Q: What does r²SCAN+rVV10 give for lanthanum aluminum selenide (La2AlSe5) (space group Pm) (NM calculation)?
A: The formation energy from the elements is -1.78 eV atom⁻¹.

Task: estimate the r²SCAN+U+rVV10 result for copper titanium oxide (Cu2TiO4) (space group C2/c).
Answer: formation energy from the elements -1.83 eV atom⁻¹

Q: What does r2SCAN give for Hf2Ti3Co2Pd13 (space group P4/mmm)?
A: The formation energy from the elements is -0.63 eV atom⁻¹.

Q: What does r²SCAN+rVV10 give for lead fluoride (Pb2F3) (space group Pmmn)?
A: The formation energy from the elements is -2.29 eV atom⁻¹.

Task: estimate the r²SCAN+U result for lithium chromium technetium oxide (LiCrTc2O6) (space group R3).
Answer: formation energy from the elements -1.98 eV atom⁻¹

Task: estimate the r2SCAN result for calcium lanthanum gallium antimonide (Ca3LaGaSb4) (space group P2_1/m).
Answer: formation energy from the elements -1.08 eV atom⁻¹

Q: What does r²SCAN+rVV10 give for Ni2Sb2Te5 (space group P-6m2)?
A: The formation energy from the elements is -0.08 eV atom⁻¹.

Task: estimate the r2SCAN result for intermetallic Nb2PdSn2 (space group P6_3/mmc).
Answer: formation energy from the elements -0.05 eV atom⁻¹

Task: estimate the r²SCAN+U result for CrMgCuLiO4 (space group Cm).
Answer: formation energy from the elements -2.11 eV atom⁻¹

Task: estimate the r2SCAN result for SnCoMgCaS4 (space group Pm).
Answer: formation energy from the elements -1.24 eV atom⁻¹

Task: estimate the r2SCAN result for niobium vanadium nitride (Nb5V2N8) (space group Cmcm).
Answer: formation energy from the elements -1.24 eV atom⁻¹

Task: estimate the r2SCAN result for Ba2HfIrO6 (space group Fm-3m).
Answer: formation energy from the elements -2.75 eV atom⁻¹